Compound; Symmetry; Case; Functional; Remark; Substitution energy [eV]
Sc3ZrGe2C2; No. 156; Zr-site Ti, 1 of 4 replaced; GGA-PBEsol; -; 0.1
Ti5Si3; P63/mcm; Hf substituting for Ti (8-fold site), 1 in 30; HSE06; -; 0.8
Mg2IrZn2; No. 15; Zn-site In, 1 of 12 replaced; GGA-PBEsol; -; 0.3
CuBC4N4; P-43m; Nb substituting for Cu, 1 in 4; GGA-PBEsol; doubtful: two programs disagree under PBEsol; 1.2
LaPt4Ag; No. 216; Ag-site Au, 1 of 4 replaced; r²SCAN-L; -; -0.1
Zr3Ga5; No. 63; Zr-site Ti (9-fold site), 1 of 12 replaced; r²SCAN+SOC; doubtful: it includes the strain energy of another functional's geometry; 0.5
PdNb2S4Se2; No. 12; Pd-site Al, 1 of 5 replaced; rVV10; -; -0.6
V2Ru3; I4/mmm; Zr substituting for V, 1 in 10; GGA-PBEsol; -; 0.2
CoIn; No. 191; In-site Ga (site 2 of 2), 1 of 18 replaced; GGA-PBEsol; -; -0.4
Ca4IrO6; No. 167; Ir-site Rh, 1 of 4 replaced; GGA-PBEsol; -; -0.3
MgRh4Zn2Ge; No. 123; Zn-site Ga (site 2 of 2), 1 of 8 replaced; r²SCAN+rVV10; -; -0.8
CdHg2SSe2; No. 8; S-site As, 1 of 6 replaced; r²SCAN+D4; doubtful: it includes the strain energy of another functional's geometry; 1.9
La2PtCuGe4; No. 5; La-site K (next to 4 Cu, 10 Ge and 1 Pt), 1 of 8 replaced; SOGGA; doubtful: it includes the strain energy of another functional's geometry; 2.9
In4Ga4PSb7; No. 6; Ga-site Ge (site 1 of 4), 1 of 8 replaced; HSE06; doubtful: it includes the strain energy of another functional's geometry; 1.3
Nb4InGaB2; P-6m2; Hg substituting for Ga, 1 in 4; r²SCAN; -; 1.1
PdNb2S6; No. 12; Nb-site Mo, 1 of 6 replaced; r²SCAN+D3(BJ); -; 1.7